Calculated properties

Compound; Space group; Case; expt.; Method; Remark; Result
Al3Cu2PtZr3; P-62m; (10-10)-oriented surface, 22.7 Å thick; -; r2SCAN; -; surface energy 2.22 J/m²
cadmium monoxide (CdO); P6_3/m; -; CdO (Fm-3m): optical gap 2.5 eV; HSE06; -; calculated band gap 1.49 eV
PdIr2Cr; R-3m; (11-20)-oriented surface, 5.4 Å thick; -; HSE06; -; density of states within about 0.2 eV of the Fermi level 0.668 states/eV per atom
Al4Ni3Ru; P4/mmm; substitutional Fe on the Ni site (FeNi) (next to 8 Al and 6 Ni), site fraction 1/12; -; r2SCAN; -; "density of states within about 0.4 eV of the Fermi level 0.402 states/eV per atom; spin polarisation near the Fermi level 3.49 %; net spin moment of the cell 0.789 μB; largest spin moment on one atom 1.359 μB"
Ag2Au4Pd5; P-1; (010)-oriented surface, 14.5 Å thick; -; r²SCAN+SOC; -; work function 4.99 eV
Pt9Cu2In; P4/mmm; neutral Pt vacancy (site 1 of 4), 24-atom cell, from the pure elements; -; AM05; doubtful: it includes the strain energy of another functional's geometry; defect formation energy 1.32 eV
B2 RuV; -; -; -; optB88-vdW; -; density of states within about 0.4 eV of the Fermi level 1.728 states/eV per atom
Ti2ZrPb3O9; Pm; substitutional N on the O site (NO) (site 8 of 9), 5.56% N-doped; -; PBEsol; -; "net spin moment of the cell 0.915 μB; largest spin moment on one atom 0.357 μB"